tetragonal O3SrTi, Al incorporated on the Ti sublattice, net spin moment: 2 μB for charge +1, 1 μB for charge 0 by HISS + one-dimensional multiphonon theory with HSE06 coupling (remark: one charge is never the lowest (negative U); depends on the cell's size; may include a distortion of the host itself; from an extrapolated curve; such values missed their lab check badly, and real capture can be far faster) => hole-capture cross section of the 0 charge state at 300 K, direct multiphonon process 4.3e-15 cm²
(2×2)-O_hcp/Ru(0001) at θ_O = 0.25, surface O atom (bonded to Ru, and to Ti of the adsorbate; 0.8 Å above the adsorbate-free surface's top heavy atom) beside reacted TiBr4 (split into Br3Ti (on O and Ru) and Br (on Ru)), θ = 0.99 nm⁻² by PBEsol ΔSCF on r²SCAN+rVV10 geometries (remark: its lab check passed, but had no case like this; other products may be lower) => BE(O 1s) relative to the Fermi edge with single-line experimental calibration 529.93 eV
slab model of the monoclinic HfO2 (-111) surface (P21/c, free-standing, 6 cation layers), with 2 H2O taken up on each face, doped with 1 Al for Hf and 1 interstitial H per 44 Å² cell, dopants in the middle layers by r²SCAN+rVV10 (remark: not checked against measurements; sensitive to the arrangement of H; the k-mesh can miss a band edge) => ionization energy of the surface with the higher vacuum level 6.52 eV, lower of the two faces' vacuum levels minus the valence band edge energy 6.29 eV, electron affinity of the surface with the higher vacuum level 1.98 eV, electron affinity of the surface with the lower vacuum level 1.75 eV, calculated band gap (counting any surface states) 4.54 eV
gaseous ZrCl3(NMe2), name: trichloro(dimethylamido)zirconium by CCSD(T)//ωB97X-D3(BJ) (remark: not checked against measurements) => vertical ionization potential 9.37 eV, E(neutral) − E(anion) with both at the neutral equilibrium geometry 0.35 eV, electron affinity (adiabatic) 0.98 eV, vertical detachment energy of the anion 1.58 eV
bare GaAs(110), surface As atom (bonded to 3 Ga, and to Pt of the adsorbate; 0.2 Å below the adsorbate-free surface's top heavy atom) beside intact adsorbed Pt(MeCp)Me3, coverage 0.74 per nm² by r²SCAN ΔSCF on r²SCAN+rVV10 geometries (remark: its lab check passed, but had no case like this; partly dissociated, with a bond stretched by over 18%) => As 3d5/2 binding energy shift relative to the substrate peak 0.06 eV, initial-state component of the As 3d5/2 binding energy shift with respect to the substrate line -0.04 eV, relaxation contribution to the As 3d5/2 chemical shift with respect to the substrate peak 0.10 eV
InAl3P4 [P-43m], Ge on Al's site, an ordered alloy by HSE06 (remark: this method missed its lab check on levels) => luminescence band width at 300 K for capture of a hole by the defect with charge 0 0.28 eV
amorphous ternary oxide containing gallium and zinc in a mole ratio of 1 to 2, O atom (bonded to 1 Ga and 2 Zn; 3.41 Å from the defect) at interstitial H (charge -1; as a hydroxyl; nearest metals Ga at 2.5 Å, Zn at 2.6 Å, Ga at 2.7 Å, Zn at 2.7 Å and Zn at 2.7 Å) by LAK on r²SCAN geometries (remark: such values missed their lab check; a learned potential made the glass; metals trap two of the electrons, and in HSE06 such forms are almost never as stable as charge +1) => oxygen-17 quadrupolar coupling C_Q 3.81 MHz
cubic Ag [Fm-3m], Mn-vacancy complex (Mn_Ag–Vac_Ag), minimum-energy geometry along the jump path by r²SCAN (remark: a rival form or path lies close; the same calculation in PBEsol missed its lab check) => defect relaxation volume -6.8 Å^3